Simulation summary

With r2SCAN meta-GGA, we obtain for PtRu (R-3m) a volume of 14 Å³/atom.

Calculations on Cd2Nb2O7 (C2/m) with r2SCAN meta-GGA (remark: doubtful) yield a hole mass (harmonic mean over directions) of 1.913 m_e.